First-principles data

r2SCAN predicts that monoclinic Ac₃AuO₆ (#10) has a C11 of 182 GPa, a C12 of 88.6 GPa, a C13 of 89.8 GPa, a C22 of 248 GPa, a C23 of 58.3 GPa and a C33 of 160 GPa.
r²SCAN+rVV10 gives triclinic CaSn₂F₆ (#2) a bandgap pressure coefficient αP of -124 meV/GPa, a calculated change in band gap per unit volumetric strain of 3.40 eV, a calculated volume deformation potential of the minimum direct band gap of 3.70 eV and a K of 27.5 GPa.
HSE06 gives rhombohedral SrSiF₆ (#148) a calculated band gap of 9.9 eV.
r²SCAN+rVV10 shifted to the HSE06 gap gives hexagonal GdYH₂I₄ (#187) a refractive index at 589 nm (E ⊥ c) of 2.32 and a refractive index for 589 nm light polarised parallel to the c-axis of 2.30.